compound; case; theory; remark; log10 of the prefactor in s⁻¹ (including the zero-point term, 25 °C); log10 of the rate constant in s⁻¹ (once the molecule is beside the bond, 400 °C); log10 of the rate per bond in s⁻¹ (in equilibrium with the gas at 1 bar, 400 °C); log10 of the prefactor in s⁻¹ (including the zero-point term, 400 °C); log10 of the rate constant in s⁻¹ (once the molecule is beside the bond, 900 °C); log10 of the rate per bond in s⁻¹ (in equilibrium with the gas at 1 bar, 900 °C)
organosilica glass (SiCOH) with Si:CH3 = 3:2 (model composition Si27C18O45H54); reaction Si-O + HF → Si-F + H-O of one molecule with one Si-O bond, at a typical Si–O–Si linkage of 145°, breaking bond 1.63 Å, target Si bonded to 3 O and 1 C, leaving O to 2 Si; transition-state theory on r2SCAN+rVV10; "not checked against measurements; the glass is a bond-switching model; no tunnelling or back reaction"; 12.3; 1.9; -1.7; 11.8; 5.9; 1.4
hydrogen-free a-SiOC containing 9 at.% carbon (Si42C10O64 cell); reaction Si-O + HCl → Si-Cl + H-O of one molecule with one Si-O bond, for one representative 1.63 Å Si–O bond, attacked Si coordinated by 4 O, leaving O by 2 Si, Si–O–Si angle 134°; transition-state theory on r2SCAN+rVV10; "not checked against measurements; the glass is a bond-switching model; rough, as the saddle's unstable mode wasn't resolved; the attacked bond doesn't fully break; no tunnelling or back reaction"; 11.8; 7.0; -8.4; 12.3; 9.4; -2.7